{"formula": "PaSe4Br6", "sg": "P-1", "xc": "r2SCAN+rVV10 shifted to the HSE06 gap", "Δn at 589 nm": 0.748, "energy at which direct absorption first reaches 1 per micrometre [eV]": 1.22}
{"formula": "Tl3Ac2NpS6", "sg": "C2/m", "xc": "r2SCAN+rVV10 shifted to the HSE06 gap", "Δn at 589 nm": 0.129}
{"formula": "Tl3La2NpSe6", "sg": "C2/m", "xc": "r2SCAN+rVV10 shifted to the HSE06 gap", "Δn at 589 nm": 0.392}
{"formula": "CrON", "sg": "C2/m", "xc": "r2SCAN shifted to the HSE06 gap", "Δn at 589 nm": 1.051, "energy at which direct absorption first reaches 1 per micrometre [eV]": 1.35}